A (010)-oriented surface of ZrGa2-type TiAl₂ (6.1 Å slab) was studied in GGA-PBE, where its work function equals 4.3 eV.
The (010) surface of Pt2GeSi [P21/m] (7.4 Å film) was studied in GGA-PBEsol, where its work function equals 4.7 eV.
Within LDA, the (10-10) surface of Hf2CN [P-3m1] (5.5 Å film) is found to have a work function of 3.1 eV.
The (11-20) surface of Hf4CN3 [R-3m] (6.4 Å film) was studied in GGA-PBEsol, where its work function equals 3.5 eV.
Within GGA-PBEsol, a (001) thin film of Fe3 Mn2 (approximately 13 Å thick, {310} in cubic notation) is found to have a work function of 4.1 eV.
A (0001)-oriented surface of Au3 Ga4 In2 [P3̄m1] (10.8 Å slab) was studied in GGA-PBE, where its work function equals 3.9 eV.
A (010)-oriented surface of Ga3 Pd7 [C2/m] (4.1 Å slab) was studied in GGA-PBE, where its work function equals 4.7 eV.
A (010)-oriented surface of Bi1 Ga1 In2 Sb2 [Imm2] (6.9 Å slab) was studied in GGA-PBEsol, where its work function equals 4.5 eV.
Within GGA-PBE, a (001)-oriented surface of As2 Zr1 [Pnma] (13.7 Å slab) is found to have a work function of 4.2 eV.
Within GGA-PBEsol, a (110)-oriented surface of Cr3 Si1 [Fm3̄m] (6.0 Å slab) (remark: doubtful) is found to have a work function of 4.7 eV. As measured, Cr3 Si1 (phase not stated) has a work function of 3.23 eV (1400 K, thermionic emission).
Within GGA-PBE, the (11-20) surface of HfMoN2 [P-6m2] (7.3 Å film) is found to have a work function of 3.2 eV.
A 2D form of Pt1 S3 Te1 Ti1 was studied in GGA-PBEsol (remark: doubtful), where its work function equals 4.4 eV.
A (100)-oriented surface of B2 Co1 W2 [Immm] (9.5 Å slab) was studied in GGA-PBEsol, where its work function equals 4.8 eV.
A (001)-oriented surface of Ni3 Sn2 [Pnma] (12.3 Å slab) was studied in GGA-PBE, where its work function equals 4.6 eV.
Within LDA, a (112̄0)-oriented surface of C1 Mo1 Ti1 [P3m1] (6.0 Å slab) is found to have a work function of 3.8 eV.
Within r2SCAN+rVV10, a (112̄0)-oriented surface of Al3 Ni1 Pt1 [P3m1] (8.2 Å slab) is found to have a work function of 4.9 eV.
A (110)-oriented surface of C1 N1 Zr2 [P4/mmm] (11.5 Å slab) was studied in GGA-PBEsol, where its work function equals 3.0 eV.
Within GGA-PBE, the (010) surface of orthorhombic NiGe [Pnma] (5.1 Å film) is found to have a work function of 4.4 eV.
Within GGA-PBE, a (001)-oriented surface of B27 TiSi (10.0 Å slab) is found to have a work function of 4.1 eV.
A (112̄0)-oriented surface of Ni1 Si4 Ti1 [R3̄m] (5.5 Å slab) was studied in GGA-PBEsol, where its work function equals 4.7 eV.
A (100)-oriented surface of Ge2 Ni1 Pd1 [Pmn2₁] (7.0 Å slab) was studied in GGA-PBE, where its work function equals 4.5 eV.
A (100) thin film of Pt1 Si1 (around 11 Å in thickness) was studied in PW91, where its work function equals 5.0 eV.
Within GGA-PBE, a (112̄0)-oriented surface of C2 Ge1 Sn3 [P3m1] (5.7 Å slab) is found to have a work function of 4.2 eV.
Within PW91, a (101̄0)-oriented surface of Sb1 Te1 [P3̄m1] (8.7 Å slab) is found to have a work function of 3.9 eV.
A (101̄0)-oriented surface of ε-TaN [P6̄2m] (12.0 Å slab) was studied in GGA-PBEsol, where its work function equals 4.4 eV. When TaN (phase not stated) is measured, the work function is 4.3 eV (film, approximate, gate metal).
A (112̄0)-oriented surface of C2 Si1 Zr1 [P3m1] (8.3 Å slab) was studied in GGA-PBEsol, where its work function equals 4.0 eV.
Within GGA-PBEsol, a (110)-oriented surface of Fe4 Ni1 [I4/m] (13.3 Å slab) is found to have a work function of 4.2 eV.
Within GGA-PBE, the (11-20) surface of BaSi2 [P6/mmm] (16.4 Å film) is found to have a work function of 3.1 eV.
Within GGA-PBE, a (110) thin film of Cu (around 8 Å in thickness) is found to have a work function of 4.1 eV.
Within GGA-PBEsol, a (101)-oriented surface of Ca3 Cl2 Cu2 O4 [I4/mmm] (7.6 Å slab) is found to have a work function of 5.3 eV.
Within GGA-PBEsol, the (10-10) surface of β-Nb2N [P-31m] (9.1 Å film) is found to have a work function of 3.8 eV.
A (110) thin film of Al2 Cu1 Ir1 (thickness ~8 Å, Co replacing the outermost Al atoms) was studied in GGA-PBEsol, where its work function equals 5.0 eV.